Calculated properties

α-cristobalite SiO2(101) with 4.9 single silanols per nm², surface O atom (bonded to Si, and to Si of the adsorbate; 0.3 Å below the adsorbate-free surface's top heavy atom) beside the adsorbed product of the step O-SiMe3* + O3 → O-SiMe2(CH2-OOOH)* (earlier: SiMe3(NMe2) binds at O-H and loses NMe2 as HNMe2), coverage 0.61 per nm²; r2SCAN+rVV10 (remark: the product may have lower forms); bond distance R(O–Si) 1.61 Å; O–Si bond length to the adsorbate 1.65 Å